DFT results

crystal, symmetry, case, functional, remark, result, lab value
(110) anatase TiO2 surface, -, 4.0 Å film, LAK, -, E_vac − E_VBM 6.37 eV, "TiO2 (anatase, I41/amd): ionisation energy 7.3 eV (valence band maximum relative to vacuum)"
orthorhombic Si8C7Ge, "Pmm2, orthorhombic", "substitutional B on the C site (B_C) (site 2 of 5), 1 in 14", DFT-PBEsol, -, density of states within about 0.4 eV of the Fermi energy 0.034 states/eV per atom, -
Sc3RuCoGa4, P3, "Al substituting for Ga (4-fold site), 1 in 12", DFT-r2SCAN, -, ΔE_sub 0.02 eV, -
tetragonal Rb5AuO2Te, "P4/mmm, tetragonal", -, OFR2, -, atomic volume 33.0 A^3/atom, -
Y2SbTe, R-3m, "neutral Te-on-Sb antisite, 28-atom cell, from the pure elements", DFT-PBEsol, -, E_form -0.31 eV, -
trigonal Ca6RhPt, "P-31c, trigonal", -, HSE03, -, density of states within about 0.4 eV of the Fermi energy 0.490 states/eV per atom, -
trigonal Ta3Nb2C2N3, "P3m1, trigonal", "substitutional Hf on the Ta site (Hf_Ta) (site 1 of 3), 1 in 12", DFT-PBEsol, -, ΔE_sub 0.29 eV, -
cubic EuPt4In, "F-43m, cubic", -, DFT-r2SCAN, -, density of states within about 0.4 eV of the Fermi energy 1.435 states/eV per atom; spin polarisation of the electronic states near the Fermi level 75.08 %; maximum local spin moment 6.376 μ_B, -
(11-20) rhombohedral AuCuSn2 surface, "R-3, rhombohedral", 11.0 Å film, DFT-HSE06, -, density of states within about 0.2 eV of the Fermi energy 0.352 states/eV per atom, -
(010) monoclinic Hf2TiCrC4 surface, "C2/m, monoclinic", 4.7 Å film, DFT-r2SCAN, -, density of states within about 0.2 eV of the Fermi energy 0.343 states/eV per atom; spin polarisation of the electronic states near the Fermi level 26.86 %; maximum local spin moment 1.825 μ_B, -
monoclinic NaHgSe, "C2/m, monoclinic", -, DFT-PBEsol, doubtful: it relaxed to a cell whose proportions differ from the given one's by over 8%, softest optical mode frequency at q = 0 (negative if unstable) 41.01 cm-1, -
Ga7P2As5, I-4m2, "neutral Ga-on-P antisite, 28-atom cell, from the pure elements", DFT (LDA), doubtful: it includes the strain energy of another functional's geometry, E_form 2.10 eV, -